Calculated properties

compound, space group, theory, mean Bader charge (Ti) [e], mean Bader charge (Nb) [e], mean Bader charge (Bi) [e]
Ti6NbBi, Amm2, r2SCAN, 0.44, -1.15, -1.51